Calculated properties

Calculations on the reaction AlMe2(OiPr) → AlC4H10O* + CH3* (AlMe2(OiPr) = isopropoxodimethylaluminium) on a-SiO2 (4.1 OH/nm²) (simulation cell cross-section 1.45 nm²) with r²SCAN+rVV10 (remark: one patch of a glass that a learned potential made; the slab has a lower form) yield a QTAIM charge of the reacting Si atom at the transition state of 3.27 e, a QTAIM charge of the reacting O atom at the transition state of -1.70 e, a QTAIM charge of the reacting Al atom at the transition state of 2.49 e and a QTAIM charge of the reacting C atom at the transition state of -0.69 e.

With r²SCAN with semicore states, we obtain for an O atom (bonded to 2 In, 1 Ga and 1 Zn at 1.84 to 2.35 Å) in a-InGaZnO4 (quenched sample no. 7, free of defects) (remark: such values missed their lab check; a learned potential made the glass) a ¹⁷O quadrupole coupling C_Q (eQV_zz/h) of -2.62 MHz.

Calculations on gaseous MnF3 (name: manganese trifluoride) with binary-encounter-Bethe (BEB) theory on Hartree-Fock orbitals with an ωB97M-V threshold (remark: not checked against measurements; its ionization threshold is unsure; Hartree-Fock's electronic state may differ from DFT's) yield an electron-impact TICS at 200 eV of 5.29 Å², an electron-impact TICS at 500 eV of 3.67 Å² and an electron-impact TICS at 1000 eV of 2.39 Å².

Calculations on the reaction AlH(Cp)* → Al(Cp)* + H* on Al/Co-terminated CoAl(110) with rev-vdW-DF2 (remark: this method missed its lab check) yield an activation energy (Ea) relative to the adsorbed reactant state of 0.01 eV.

With r²SCAN + SOC + Boltzmann transport with a constant mean free path, we obtain for β-MoB (Cmcm) (r2SCAN structure, axes c < a < b) (remark: the same calculation in r2SCAN missed its lab check) a 295 K ordinary Hall coeff. (low field, B along a, − for electrons, + for holes) of -0.649 ×10⁻¹⁰ m³/C, an ordinary RH at 295 K (H ∥ b, low-field limit, negative if electron-like) of -0.656 ×10⁻¹⁰ m³/C, a low-field ordinary Hall coeff. (295 K, B ∥ c, n-type negative) of -1.26 ×10⁻¹⁰ m³/C and a directionally averaged low-field Hall coefficient R0 at T = 295 K of -0.856 ×10⁻¹⁰ m³/C.

Calculations on the reaction O-H* + MoO2Cl2 → O-MoO2Cl* + HCl at a full inhibitor layer of hexamethyldisilazane (bound by SiMe3(NHSiMe3) + H* → SiC3H9* + SiC3H11N; 2.7 per nm²) on amorphous Al2O3 with 7.2 OH per nm² (1.11 nm² cell, gas at 10 Pa) with transition-state theory on HSE06-D3(BJ)//r²SCAN+rVV10 (remark: not checked against measurements; from a constrained structure, not a true saddle; one patch of a glass that a learned potential made; the products lie above the transition state; the slab has a lower form; with estimated vibrations) yield an activation energy for reaction out of the adsorbed state from the Arrhenius equation at 400 °C of 0.49 eV, a log10[k(400 °C)/s⁻¹] for the adsorbed precursor state reacting of 9.5 and a log10 γ (γ = reaction probability per collision) at 400 °C of -3.8.

With r²SCAN, we obtain for a Ga atom (bonded to 4 O; 2.01 Å from the defect) at an O vacancy (charge 0; the missing O was bonded to 1 In, 1 Ga and 2 Zn; nearest metals Zn at 1.7 Å, In at 1.7 Å, Ga at 2.0 Å, Zn at 2.4 Å and Zn at 3.5 Å) in amorphous In-Ga-Zn oxide (In:Ga:Zn = 2:1:3) (remark: such values missed their lab check; a learned potential made the glass; it may ionize in a larger cell; includes a lasting rearrangement of the glass) a ⁷¹Ga quadrupole coupling constant (C_Q) of 18.4 MHz and an electric field gradient asymmetry parameter of 0.32.

With ωB97M-V/SMD//B3LYP-D4, we obtain for the aqueous cleavage of the Ge-Ge bond of Ge(GeH3)F2-GeH3 (a cluster model of germanium) by HF (3 further explicit waters, etchant at 1 mol/L, direct path with no adduct) (remark: this method missed its lab check; ωB97M-V's barriers for Ge and SiGe are far above those from measured etch rates) a contribution of the gas-phase electronic energy to Δ‡G at T = 25 °C of 133.2 kJ mol⁻¹, an implicit solvation term in ΔG‡ (25 °C) of -30.9 kJ mol⁻¹, a zero-point energy contribution to the Gibbs free energy of activation at 25 °C of -6.2 kJ mol⁻¹, a thermal enthalpy component of the free energy barrier at 25 °C of 0.8 kJ mol⁻¹ and a −TΔS‡ at 25 °C of 48.6 kJ mol⁻¹.

With r²SCAN, we obtain for a free-standing 0.64 nm thick (100) film of TiN (Fm-3m) (3 atomic layers, with 5.6 Cl atoms/nm² adsorbed in an ordered layer on the top face) a perpendicular offset Δz of Cl above the highest-lying atom of the film of 2.25 Å and a smallest Cl adatom–Ti nearest-neighbour separation of 2.25 Å.

Calculations on gaseous Si(OtBu)3⁺ (singlet, cation of: tris(tert-butoxo)silicon) with ωB97X-D3(BJ) yield a center-to-ligand Si-O separation of 1.564 Å and a θ(O–Si–O) of 120 deg.

With PBEsol on HSE06 geometries, we obtain for titanium substituting for silicon neighboring a carbon-site vacancy in 4H-SiC (P63mc) (4H polytype, charge +1, spin 1/2, on the hexagonal site of C and the quasi-cubic site of Si, about Cs symmetry, nucleus: C with 4 Si at 1.86 to 1.89 Å, 3.64 Å from the atom with the most spin, mean of 2 alike) a carbon-13 contact hyperfine coupling of 9.05 MHz, a dipolar ¹³C hyperfine coupling constant T (A∥ = a_iso + 2T) of 2.57 MHz and a Voronoi spin population of the atom of 0.027 electrons.

With ωB97M-V/SMD//B3LYP-D4 with no outer waters and a literature proton hydration energy, we obtain for the deprotonation of aqueous [Sn(OH)(H2O)5]³⁺ to give [Sn(OH)2(H2O)4]²⁺ and H⁺ (remark: this method missed its lab check; the method's mean absolute error on like measurements is 4.1 log units) a dissociation constant (pKa, 25 °C) of -14.8 and a standard Gibbs free energy change for the reaction at 25 °C of -84.2 kJ mol⁻¹.

With optB88-vdW//rev-vdW-DF2, we obtain for the reaction CH2C(OH)CHCO* → CH2C(O)CHCO* + H* on Ni(111) (remark: not checked against measurements) an energy change of the surface reaction, each species adsorbed on its own of -0.32 eV.

Calculations on the reaction BH* → B* + H* on Ru(10-11) with RPBE//rev-vdW-DF2 (remark: not checked against measurements) yield an energy change of the surface reaction, each species adsorbed on its own of -0.37 eV.

Calculations on the Lomer edge dislocation in AlP (F-43m) (Burgers vector 1/2⟨110⟩, line along ⟨110⟩, glide plane (001), core structure: 5/7 ring, dipole array with cores 19 Å apart) with dielectric-dependent r²SCAN hybrid on r²SCAN geometries (remark: the same calculation in HSE06 missed its lab check; the crystal between the cell's cores is strongly sheared) yield a highest occupied level relative to the bulk VBM, over both cores (bulk band gap 2.58 eV) of 0.97 eV and a lowest empty electronic level of the two cores, referenced to the bulk Ev (Eg,bulk = 2.58 eV) of 2.34 eV.

Calculations on layered hexagonal (held flat) AlN with Ca on 25% of the cation sites and Zr on 25% of the cation sites (stress-free, one quasi-random Al24Ca12Zr12N48 cell) with r²SCAN+rVV10 yield an effective coordination number (ECN) of N of 3.9 and an average first-shell bond length of N of 2.055 Å.

With PBE0-D3(BJ)//ωB97X-D3(BJ), we obtain for the gas-phase dissociation SiH3CH2SiH2Me → CH3SiH2CH2SiH2 + H (parent molecule: 1,3-disilabutane) (remark: not checked against measurements) a bond dissociation energy at 0 K of 3.68 eV.

With DD-r²SCAN, we obtain for fluorine substituting for oxygen neighboring titanium substituting for hafnium in monoclinic HfO2 (P21/c) (global-minimum configuration found for each charge state) (remark: not checked against measurements) a defect relaxation volume in charge state +1 at EF = E_VBM of -5.8 Å^3, a defect relaxation volume in charge state +1 at EF = E_CBM of -4.5 Å^3, a slope of defect formation energy vs. (001) biaxial tensile strain, charge state +1, Fermi level at VBM of 120 meV/% and a ∂E_form/∂ε for [100] uniaxial loading with free lateral relaxation, tensile strain positive, charge +1, Fermi energy at the VBM of 59 meV/%.

With harmonic transition-state theory on RPBE//rev-vdW-DF2, we obtain for SiH4* dissociation to SiH3* + H* on Si-terminated RhSi(011), a MnP-type structure indexed with b < a < c a log10 kb (s⁻¹ per site, unit coverages) at 300 °C of 5.1 and a base-10 logarithm of the reactive sticking coefficient at 300 °C of -4.0.

Calculations on the gas-phase reaction IrHCl2 → IrCl + HCl with ωB97M-V//PBE0-D3(BJ) in PySCF (remark: not checked against measurements; spin-orbit coupling is treated only roughly) yield a ΔH(298 K) of reaction of 208.4 kJ mol⁻¹.

Calculations on an O atom (neighbours Ga at 1.87 Å (which has 4 O), In at 2.17 Å (5 O), In at 2.17 Å (5 O); 2.91 Å from the defect) at an O vacancy (charge +2; the missing O was bonded to 1 In, 1 Ga and 2 Zn; nearest metals Zn at 2.3 Å, In at 2.7 Å, Zn at 2.7 Å, Ga at 2.9 Å and Ga at 3.3 Å) in amorphous InGaZnO_x (In/Ga/Zn molar ratio 3/1/2) with r²SCAN with half a core hole (remark: such values missed their lab check; a learned potential made the glass) yield an O K-edge absorption onset shift relative to the same atom without the defect of -0.14 eV and a change in oxygen K-edge X-ray absorption centroid energy from that of the same atom without the defect of -0.39 eV.

Calculations on one impact of a neutral 25 eV Ar atom on initially bare Si(100), with buckled dimers (p(2×2)), after adding 10.2 Cl per nm² (incident along the normal, on a line that passes 1.95 Å from Cl 1.1 Å below the top and 1.75 Å from Si 4.3 Å below the top, slab at 0 K) with PBEsol on r²SCAN geometries (remark: not checked against measurements; a longer run might end differently; one trajectory, not a mean) yield a post-impact energy of the relaxed slab and all species leaving it, kinetic energy excluded, with respect to the original slab and the isolated projectile of 0.64 eV.

With r²SCAN, we obtain for an oxygen interstitial in monoclinic Ga2O3 (defect charge +1, O site with CN = 3, C1 point symmetry) an O–O bond length at the defect of 1.335 Å and a net spin magnetic moment of 1 μ_B.

Calculations on an isolated pair of neutral He and Cl atoms (lowest electronic state found, relative to the separate atoms) with scalar-relativistic MP2 (remark: not checked against measurements) yield an energy relative to the separated atoms at R = 0.25 Å of 579.4 eV, an energy relative to the separated atoms at R = 0.3 Å of 411.8 eV, an energy relative to the separated atoms at R = 0.35 Å of 299.0 eV, an energy relative to the separated atoms at R = 0.4 Å of 219.0 eV, an energy relative to the separated atoms at R = 0.45 Å of 161.4 eV and an energy relative to the separated atoms at R = 0.5 Å of 119.7 eV.

With r²SCAN, we obtain for F on O's site next to a vacancy of Ge in alpha-quartz GeO2 (P3121) (in its lowest form at each charge) (remark: the supercell may bias an open shell's anisotropy; not checked against measurements) a slope of the defect formation energy versus biaxial strain in the (001) plane (tensile positive) for charge state 0 of 75 meV/%, a strain derivative of the defect formation energy for uniaxial stress along [100] (tensile strain positive), charge state 0, minimum over defect orientations of -23 meV/% and a dE_f/dε for uniaxial stress ∥ [100] (ε > 0 in tension, q = 0, max. over orientations) of 108 meV/%.

Calculations on a self-standing CeO2(100) film of 8 cationic layers derived from the bulk Fm-3m fluorite structure (adsorbate-free) with r²SCAN+rVV10 (remark: not checked against measurements) yield a CN_eff (cation layer 1 from the surface, two-face average) of 5.4, a CN_eff (cation layer 2 from the surface, two-face average) of 7.5, a CN_eff (cation layer 3 from the surface, two-face average) of 7.9 and a CN_eff (cation layer 4 from the surface, two-face average) of 8.0.

With DFT-LDA, we obtain for polar o-Hf0.5Zr0.5O2 with 12.5% of the cations replaced by Ce ((001) film, -2% biaxial strain, Hf14Zr14Ce4O64 SQS cell, single domain, axis 1 = long axis, axis 3 ∥ P (fluorite reference)) (remark: not checked against measurements) a C11 of 436 GPa, a C22 of 404 GPa, a C33 of 428 GPa, a C23 of 164 GPa, a C13 of 164 GPa and a C12 of 204 GPa.

Calculations on an O vacancy near the interface of amorphous HfO2 on amorphous In3GaZn2O8 (5.5 Å into the amorphous HfO2 from interface 2, at a site bonded to 3 Hf) with TASK (remark: one site in one model; shallow levels aren't counted; a lower structure may be missing) yield a q for E_VBM ≤ EF ≤ E_CBM in a-In3GaZn2O8 of 2 e.

With r²SCAN, we obtain for tetragonal (P42/nmc) ZrO2 doped with Si on 3.12% of the cation sites, plus uncompensated vacancies on 1.56% of the O sites (zero stress, one Zr31SiO63 special quasirandom structure (SQS)) (remark: not checked against measurements) an average high-frequency dielectric constant ε∞ of 5.23.

With r²SCAN+rVV10, we obtain for germanium-doped wurtzite Al0.67Sc0.33N (18.8% of the cation sites) with 6.25% compensating cation vacancies (zero stress, one Al20Sc16Ge9N48 special quasirandom structure (SQS)) an effective coordination number (ECN) of N of 3.4 and an average first-shell bond length of N of 1.935 Å.

Calculations on the reaction OMe* + H* → MeOH (ligand's removal by adsorbed hydrogen; following MeOH → OMe* + H*) on clean W(110) (periodic surface cell, 1.13 nm²) with transition-state theory on rev-vdW-DF2//r²SCAN+rVV10 (remark: not checked against measurements; the products lie above the transition state) yield a log k (base 10, s⁻¹), 100 °C of -10.2, a log k (base 10, s⁻¹), 200 °C of -5.2, a log k (base 10, s⁻¹), 300 °C of -1.9 and a log k (base 10, s⁻¹), 400 °C of 0.4.

With r²SCAN+rVV10, we obtain for rutile TiO2 with 1 N for O and 1 F for O in 16 formula units (lowest arrangement found, stress-free, space group Fmm2, the ideal rutile cell's axes a ≤ b) (remark: not checked against measurements) an a of 4.594 Å, a cell length b of 4.594 Å, a c-axis lattice constant of 2.958 Å, a Vf.u. of 31.21 Å^3 and a maximum deviation of the cell angles from 90° of 0.5 deg.